Formula, Symmetry, System, Method, Remark, Result
baddeleyite-type hafnium oxide, -, "missing O atom, charge -2, spin 1, on the O site with 4 Hf at a mean 2.20 Å, about C1 symmetry, nucleus: O with 4 Hf at 2.11 to 2.25 Å, 4.53 Å from the atom with the most spin", HSE06, the ground state is unsure, isotropic hyperfine parameter a for ¹⁷O -2.12 MHz; ¹⁷O dipolar hyperfine coupling T (A∥ = a_iso + 2T) -1.67 MHz; nuclear quadrupole coupling constant of ¹⁷O 0.46 MHz; asymmetry of the EFG tensor 0.75; net spin within the atom's Voronoi cell 0.045 electrons; site-projected net spin of p character (PAW sphere) 0.007 electrons
ordered Hf0.5Zr0.5O2, #7, "C substituting for O neighboring a missing O atom, polar orthorhombic phase, Hf and Zr in alternate (001) planes, charge +3, spin 1/2, on the O site with 1 Hf and 2 Zr at a mean 2.11 Å and the O site with 2 Hf and 1 Zr at a mean 2.11 Å, about C1 symmetry, nucleus: O with 2 Hf at 2.11 to 2.26 Å and 2 Zr at 2.15 to 2.29 Å, 2.64 Å from the atom with the most spin", PBEsol on HSE06 geometries, -, isotropic hyperfine parameter a for ¹⁷O -11.0 MHz; ¹⁷O dipolar hyperfine coupling T (A∥ = a_iso + 2T) -3.48 MHz; nuclear quadrupole coupling constant of ¹⁷O -1.20 MHz; net spin within the atom's Voronoi cell 0.025 electrons
anatase titanium dioxide, #141, "Fe substituting for Ti, charge +1, spin 3/2, about D2d symmetry, nucleus: O with 1 Fe at 1.86 Å and 2 Ti at 2.01 to 2.02 Å, 1.86 Å from the atom with the most spin, mean of 4 alike", DD-PBE0 on HSE06 geometries, "a lower, rearranged state exists", isotropic hyperfine parameter a for ¹⁷O -4.35 MHz; ¹⁷O dipolar hyperfine coupling T (A∥ = a_iso + 2T) 4.59 MHz; nuclear quadrupole coupling constant of ¹⁷O -6.00 MHz; net spin within the atom's Voronoi cell 0.049 electrons
cassiterite (tin dioxide), -, "N substituting for O neighboring H in an interstitial position, charge +1, spin 1/2, about Cs symmetry, nucleus: O with 3 Sn at 2.07 to 2.09 Å and 1 H at 2.32 Å, 2.92 Å from the atom with the most spin, mean of 2 alike", r2SCAN on HSE06 geometries, "a lower, rearranged state exists; in a test radical the isotropic part was over 25% off the all-electron value", isotropic hyperfine parameter a for ¹⁷O -3.47 MHz; ¹⁷O dipolar hyperfine coupling T (A∥ = a_iso + 2T) -3.13 MHz
alpha-quartz silica, -, "Ir substituting for Si, charge 0, spin 3/2, about C1 symmetry, nucleus: O with 1 Si at 1.61 Å and 1 Ir at 1.84 Å, part of the defect, 1.84 Å from the atom with the most spin", HSE06, -, isotropic hyperfine parameter a for ¹⁷O -6.18 MHz; ¹⁷O dipolar hyperfine coupling T (A∥ = a_iso + 2T) 7.16 MHz; nuclear quadrupole coupling constant of ¹⁷O -4.97 MHz; asymmetry of the EFG tensor 0.50; net spin within the atom's Voronoi cell 0.260 electrons; PAW-sphere s spin population of the atom 0.004 electrons
zinc oxide, -, "Cu substituting for Zn neighboring N substituting for O, charge +2, spin 1, about Cs symmetry, nucleus: O with 4 Zn at 1.92 to 2.02 Å, 3.93 Å from the atom with the most spin", HSE06, "rough, as it's sensitive to the k-mesh", isotropic hyperfine parameter a for ¹⁷O -1.33 MHz; ¹⁷O dipolar hyperfine coupling T (A∥ = a_iso + 2T) -0.32 MHz
β-Ga2O3, C2/m, "Fe on Ga's site next to interstitial H, charge +1, spin 5/2, on the Ga site with 6 O at a mean 2.00 Å, about Cs symmetry, nucleus: O with 3 Ga at 1.86 to 2.08 Å and 1 Fe at 2.13 Å, 2.13 Å from the atom with the most spin, mean of 2 alike", r2SCAN on HSE06 geometries, in a test radical the isotropic part was over 25% off the all-electron value, isotropic hyperfine parameter a for ¹⁷O -10.8 MHz; ¹⁷O dipolar hyperfine coupling T (A∥ = a_iso + 2T) -2.67 MHz
InGaZnO4, P2/m, "Tc on Ga's site, Ga and Zn ordered in rows, charge +2, spin 1, about Cs symmetry, nucleus: O with 1 Tc at 1.83 Å, 1 Ga at 2.01 Å and 1 Zn at 2.11 Å, 1.83 Å from the atom with the most spin, mean of 2 alike", HSE06, -, isotropic hyperfine parameter a for ¹⁷O -4.15 MHz; ¹⁷O dipolar hyperfine coupling T (A∥ = a_iso + 2T) -10.0 MHz; nuclear quadrupole coupling constant of ¹⁷O 6.12 MHz; asymmetry of the EFG tensor 0.46; net spin within the atom's Voronoi cell 0.099 electrons; PAW-sphere s spin population of the atom 0.001 electrons
corundum (alumina), -, "C substituting for Al neighboring N substituting for O, charge +1, spin 1/2, about C1 symmetry, nucleus: O with 4 Al at 1.84 to 2.03 Å, 2.79 Å from the atom with the most spin", PBEsol on HSE06 geometries, this charge is never the stable one, isotropic hyperfine parameter a for ¹⁷O -2.01 MHz; ¹⁷O dipolar hyperfine coupling T (A∥ = a_iso + 2T) -4.10 MHz; nuclear quadrupole coupling constant of ¹⁷O 2.47 MHz; net spin within the atom's Voronoi cell 0.024 electrons
disilicon dinitride oxide, #36, "O antisite on the N site neighboring a missing Si atom, charge -2, spin 1/2, about C1 symmetry, nucleus: O with 2 Si at 1.63 to 1.67 Å, 2.63 Å from the atom with the most spin", DD-PBE0 on HSE06 geometries, -, isotropic hyperfine parameter a for ¹⁷O -2.47 MHz; ¹⁷O dipolar hyperfine coupling T (A∥ = a_iso + 2T) -2.10 MHz; nuclear quadrupole coupling constant of ¹⁷O -5.99 MHz; net spin within the atom's Voronoi cell 0.009 electrons
α-quartz GeO2, P3121, "F on O's site, charge 0, spin 1/2, about C1 symmetry, nucleus: O with 2 Ge at 1.74 to 1.77 Å, 1.77 Å from the atom with the most spin", HSE06, this charge is never the stable one, isotropic hyperfine parameter a for ¹⁷O -84.0 MHz; ¹⁷O dipolar hyperfine coupling T (A∥ = a_iso + 2T) -20.4 MHz; nuclear quadrupole coupling constant of ¹⁷O -6.73 MHz; asymmetry of the EFG tensor 0.73; net spin within the atom's Voronoi cell 0.122 electrons; PAW-sphere s spin population of the atom 0.010 electrons
monoclinic zirconia, -, "C substituting for O neighboring H in an interstitial position, charge 0, spin 1/2, on the O site with 3 Zr at a mean 2.09 Å, about C1 symmetry, nucleus: O with 4 Zr at 2.16 to 2.27 Å, 2.88 Å from the atom with the most spin", r2SCAN on HSE06 geometries, this charge is never the stable one; in a test radical the isotropic part was over 25% off the all-electron value, isotropic hyperfine parameter a for ¹⁷O -13.9 MHz; ¹⁷O dipolar hyperfine coupling T (A∥ = a_iso + 2T) -4.62 MHz